Calculated properties

the Ga–Cs pair (neutral atoms, isolated) (lowest electronic state found, spin-unrestricted) was studied in scalar-relativistic ωB97M-V (remark: unlike r2SCAN's), where its number of excess majority-spin electrons at a distance of 0.35 Å equals 2 and its number of excess majority-spin electrons at a distance of 0.4 Å equals 2. the gas-phase dissociative electron attachment e⁻ + InH2(SiMe3) → InH2 + SiMe3⁻ was studied in ωB97M-V//ωB97X-D3(BJ) (remark: not checked against measurements), where its thermochemical threshold at 0 K equals 1.81 eV. cubic rocksalt (B1) Ga0.75Sc0.25N with 16.7% indium substitution on the cation sublattice (stress-free, one quasi-random Ga28Sc12In8N48 cell) was studied in r²SCAN (remark: not checked against measurements), where its lattice parameter a equals 4.381 Å. Within ωB97M(2)//PBE0-D3(BJ), the gas-phase reaction Si(CH3)3(N(C(CH3)(NCH3))(CH3)) → CH3NC(CH3)NCH2 + SiH(CH3)3 (remark: not checked against measurements) is found to have an enthalpy of reaction at 298 K of 178.0 kJ/mol. Within RPBE//rev-vdW-DF2, the reaction Ta(N(CH3)2)* + H* → Ta* + HN(CH3)2* on N-terminated ε-TaN(10-11) (remark: the saddle is only one stage's, and another may be higher; DFT didn't follow the whole path) is found to have an activation barrier with respect to the separately adsorbed reactants of 2.72 eV. gaseous tBuI (name: tert-butyl iodide) was studied in ωB97M-V without VV10//ωB97X-D3(BJ) (remark: not checked against measurements), where its mean static electronic polarizability volume α′ equals 13.0 Å³. Within PBE0-D3(BJ)//ωB97X-D3(BJ), the gas-phase dissociative ionization e⁻ + ZnEt(iBu) → Zn(iBu) + C2H5⁺ + 2 e⁻ (remark: not checked against measurements) is found to have a thermochemical threshold at 0 K of 10.86 eV. Carbon diffusing interstitially in 2H-AlN (path: the lowest for long-range travel within one plane, charge +2) was studied in HSE (remark: not checked against measurements), where its migration barrier equals 1.36 eV.